With DFT-r2SCAN, we obtain for tetragonal NiPd4Al5 [P4/mmm] a density of 7.493 g/cm³, a mean distance to the nearest neighbour of 2.600 Å, a lattice constant a of 3.018 Å, a lattice constant c of 15.07 Å and a mean distance from the Pd site to its first shell of neighbours of 2.737 Å.